Calculations on rutile TiO2 with 1 Ti replaced by Hf in a supercell of 8 formula units (film orientation: (110), biaxial strain: +2%, space group: Cm, No. 8) with DFT-PBEsol (remark: not checked against measurements; for one orientation of the dopants) yield a wavenumber of the lowest-lying optic mode at the Brillouin-zone centre (24-atom cell, no LO–TO splitting) of 53 1/cm and a max. optical phonon freq. at Γ (24-atom cell, no NAC) of 796 1/cm.

Calculations on anatase TiO2 with 1 Sn for Ti in 8 formula units ((001) film at 0% biaxial strain, space group P-42m) with DFT-PBEsol (remark: not checked against measurements) yield a wavenumber of the lowest-lying optic mode at the Brillouin-zone centre (24-atom cell, no LO–TO splitting) of 62 1/cm and a max. optical phonon freq. at Γ (24-atom cell, no NAC) of 804 1/cm.